Computed values

MgScCu₂ (Fm3̄m, cubic), +2% biaxial strain in (111), no Poisson relaxation / r2SCAN / average nearest-neighbor distance 2.743 Å / shortest Cu–neighbor distance in the first coordination shell 2.738 Å / longest Cu bond length in the first coordination shell 2.801 Å
Ta₅Mo₂ (R3̄m, rhombohedral) / PET-OMat-S (machine-learned potential) / heat of formation -0.11 eV atom⁻¹